Computed values

AgO (space group P42/mmc); GGA-PBEsol; lowest optical phonon at the zone centre (negative if imaginary): 118.2 cm⁻¹; resistivity from phonons at 300 K (in the basal plane): 95.34 μΩ cm; resistivity from phonons at 300 K (along c): 56.45 μΩ cm; electron-phonon coupling constant λ: 0.759; electrons' mean free path at 300 K: 2.335 nm
MgKRbH4 (space group I4mm); r2SCAN meta-GGA; lowest optical phonon at the zone centre (negative if imaginary): 95.14 cm⁻¹; mean electronic relative permittivity: 3.004; long-wavelength refractive index (mean over directions): 1.733; birefringence (extraordinary less ordinary index): -0.032
ZnNi2Sb (space group Fm-3m); HSE06 hybrid DFT; lowest optical phonon at the zone centre (negative if imaginary): 118.9 cm⁻¹
stannite CdCu2SiTe4; GGA-PBEsol; lowest optical phonon at the zone centre (negative if imaginary): 41.60 cm⁻¹
LuKTe2 (space group R-3m); SevenNet-l3i5 (machine-learned potential); lowest optical phonon at the zone centre (negative if imaginary): 73.07 cm⁻¹
Li3AgSi2O6 (space group P21); SevenNet-0 (machine-learned potential); lowest optical phonon at the zone centre (negative if imaginary): 45.82 cm⁻¹
In4BAs2PSb2 (space group Cm), -1.6% biaxial strain in the (001) plane; GGA-PBEsol; lowest optical phonon at the zone centre (negative if imaginary): 24.37 cm⁻¹
ordered Cs0.5Rb0.5H2N (space group Pm); PET-OMAD-S (machine-learned potential); lowest optical phonon at the zone centre (negative if imaginary): 52.65 cm⁻¹